Compound & Symmetry & System & Theory & Remark & Result \\
\hline
BeZnS2 (beryllium zinc sulfide) & Pmn21 & (100) surface, 10.8 Å thick & PET-MAD-S 1.6 (machine-learned potential) & - & surface energy 0.55 J m⁻² \\
Tl2ReBr6 & C2/m & sheet, 2 layers & SCAN & not the ground state; doubtful & hole effective mass (harmonic mean over directions) 2.104 m_0 \\
ordered K0.4Li0.6I & C2/m & Na_Li center (4-fold site), sublattice concentration 1/9 & r2SCAN+rVV10 & - & computed largest gap near EF 4.531 eV; computed occupied-unoccupied gap 4.531 eV \\
Mn-Au-Cu compound MnAu8Cu2 & - & film, in (110) orientation,, thickness: approx. 8 Å, indexing: ordered cell, substitution: Ag for outermost Au & HSE06 & - & net spin moment 0.43 μ_B/atom \\
Rh-Cu-Al compound Rh2CuAl8 & C2/m & (010) surface, 20.4 Å thick & PBEsol & - & density of electronic states g(E) within roughly 0.2 eV on either side of the Fermi level 0.350 states/eV per atom \\
V-Mo compound V4Mo5 & C2/m & (110) surface, 11.2 Å thick & r2SCAN & - & mean nearest-neighbour (NN) spacing 2.535 Å; film thickness (nucleus to nucleus) 9.707 Å; shortest interatomic distance d_min 2.423 Å \\
Zr2PtSi2Ge & - & film, in (100) orientation,, thickness: approx. 8 Å, indexing: ordered cell, substitution: Ta for outermost Ge & SG4 & - & computed E_gap 0.00 eV \\
YAu2Al4Si & P4/nmm & neutral Si-on-Au antisite (5-fold site), 32-atom cell, from the pure elements & optB86b-vdW & doubtful: it includes the strain energy of another functional's geometry & E_f 2.20 eV \\
NbMo3As6 (niobium molybdenum arsenide) & Cm & neutral B_i center, relative to the pure elements, supercell of 30 atoms & HSE06 & doubtful: it includes the strain energy of another functional's geometry & E_f 0.40 eV \\
K2LiCrF6 (potassium lithium chromium fluoride) & Fm-3m & Zn_Cr center, sublattice concentration 1/4 & r2SCAN & - & ΔE_sub 3.87 eV \\
Mo-Sn compound Mo5Sn & Cmmm & - & SCAN & - & computed E_gap 0.00 eV \\
Y3Sc2InN6 & Cmmm & - & r2SCAN & - & hole effective mass (harmonic mean over directions) 0.365 m_0 \\